When an O atom (bonded to 1 Ga and 3 Zn at 1.88 to 2.04 Å) in reduced-density amorphous InGaZnO4 (ρ = 5.53 g cm⁻³) (defect-free, quenched sample 8) is calculated with HSE06 on r²SCAN geometries (remark: such values missed their lab check; a learned potential made the glass), the NQCC C_Q for ¹⁷O is -2.10 MHz.